[DFT-HSE06] Zr3PdNiCuAl3 in P-6, -0.75% biaxial strain in the (11-20) plane: density of states within about 0.2 eV of the Fermi level = 0.410 states/eV per atom, energy relative to the unstrained cell = 1.224 meV/atom, mean in-plane stress, positive in tension = -1.656 GPa
[BEEF-vdW] Mn4CuGaC2 in P-6m2, No. 187: density of states within about 0.2 eV of the Fermi level = 0.573 states/eV per atom, spin polarisation near the Fermi level = -20.57 %, largest spin moment on one atom = 2.515 μB
[MN15-L] Sc2InN in R-3m, No. 166, +2% uniaxial deformation along [0001]: density of states within about 0.2 eV of the Fermi level = 0.479 states/eV per atom, mean Fermi velocity = 4.927 10⁵ m/s
[OFR2] Rb2Sc2Sb2S in I4/mmm, No. 139: density of states within about 0.2 eV of the Fermi level = 0.219 states/eV per atom
[TPSS] BaSn in R-3m, No. 166 (remark: doubtful): density of states within about 0.2 eV of the Fermi level = 0.792 states/eV per atom, mean Fermi velocity = 5.654 10⁵ m/s
[MS1] NbRu3 in I4/mmm, No. 139, -3.6% uniaxial deformation along [001]: density of states within about 0.2 eV of the Fermi level = 1.043 states/eV per atom, mean Fermi velocity = 4.522 10⁵ m/s, energy relative to the unstrained cell = 15.91 meV/atom, uniaxial stress, positive in tension = -9.080 GPa
[vdW-DF3-opt1] zirconium monogermanide in Pnma, No. 62: density of states within about 0.2 eV of the Fermi level = 0.260 states/eV per atom
[N12] Co5Pd in P-3m1: density of states within about 0.2 eV of the Fermi level = 1.170 states/eV per atom, spin polarisation near the Fermi level = -73.34 %, largest spin moment on one atom = 1.667 μB
[DFT-r2SCAN] Y4HfRh5 in P4/mmm, No. 123, +1% uniaxial deformation along [001]: density of states within about 0.2 eV of the Fermi level = 0.458 states/eV per atom, uniaxial stress, positive in tension = 1.742 GPa
[DFT-PBEsol] Sr2IrGa2 in C2/m, No. 12: density of states within about 0.2 eV of the Fermi level = 0.607 states/eV per atom
[DFT-r2SCAN] LuPt2Al2 in P4/nmm, No. 129, in the LaPt2Al2 lattice (remark: doubtful): density of states within about 0.2 eV of the Fermi level = 0.635 states/eV per atom
[WC] RhAgRu6 in P2/m, No. 10: density of states within about 0.2 eV of the Fermi level = 1.060 states/eV per atom
[DFT-PBEsol] Ba2Rh2Zn in R-3m, -0.8% biaxial strain in the (10-10) plane: density of states within about 0.2 eV of the Fermi level = 1.053 states/eV per atom, energy relative to the unstrained cell = 0.607 meV/atom, mean in-plane stress, positive in tension = -0.408 GPa
[r2SCAN-L] NiS2 in P63mc: density of states within about 0.2 eV of the Fermi level = 0.329 states/eV per atom
[DFT-PBEsol] Cr3Al2B2 in Cmmm, No. 65 (remark: not the ground state): density of states within about 0.2 eV of the Fermi level = 0.666 states/eV per atom, spin polarisation near the Fermi level = -13.12 %, largest spin moment on one atom = 2.069 μB
[DFT-r2SCAN] Ti6CoPt in I4/mmm, No. 139, under biaxial strain of +2% in the (001) plane (remark: doubtful: the average over energy may be far from the value at the Fermi level itself, and can even change the other way): density of states within about 0.2 eV of the Fermi level = 1.218 states/eV per atom
[BEEF-vdW] Cu2SiSe4 in I-42m, No. 121: density of states within about 0.2 eV of the Fermi level = 0.819 states/eV per atom
[WC] Hg2C in Fm-3m, No. 225: density of states within about 0.2 eV of the Fermi level = 0.322 states/eV per atom, mean Fermi velocity = 4.654 10⁵ m/s
[PBEsol+SOC] FeNiPt6 in I4/mmm: density of states within about 0.2 eV of the Fermi level = 1.006 states/eV per atom, largest spin moment on one atom = 3.095 μB, largest orbital moment on one atom, in size = 0.066 μB
[HSE12] Hf3Te2 in I4/mmm, No. 139, under biaxial strain of -1.2% in the (001) plane: density of states within about 0.2 eV of the Fermi level = 0.258 states/eV per atom
[AM05] Co3Ni in P-6m2, No. 187, pressure: 16 GPa: density of states within about 0.2 eV of the Fermi level = 0.943 states/eV per atom, mean Fermi velocity = 3.069 10⁵ m/s, spin polarisation near the Fermi level = -62.37 %, largest spin moment on one atom = 1.531 μB
[optB88-vdW] Ru4CoAu4 in I4/mmm, No. 139: density of states within about 0.2 eV of the Fermi level = 1.254 states/eV per atom, spin polarisation near the Fermi level = -27.07 %, largest spin moment on one atom = 1.829 μB
[LAK] Zr5Cu3 in P4/mmm, +1.5% biaxial strain in the (001) plane, other dimensions held: density of states within about 0.2 eV of the Fermi level = 0.857 states/eV per atom
[r2SCAN+SOC] Ag3Pd3InSb in Imm2, No. 44, under biaxial strain of +2.4% in the (010) plane: density of states within about 0.2 eV of the Fermi level = 0.363 states/eV per atom